{"formula": "Au3 Mg2 Pd4", "sg": "C2/m, No. 12", "xc": "r2SCAN meta-GGA", "DOS at E_F with SOC [per eV per atom]": 0.28}
{"formula": "BaSrCoF6", "sg": "P-31c", "xc": "HSE06 hybrid DFT", "density-of-states mass of conduction electrons [m0]": 31, "CB effective density of states at 300 K [per cm³]": 4.4e+21, "hole DOS effective mass [m0]": 32, "effective density of states for holes at T = 300 K [per cm³]": 4.5e+21}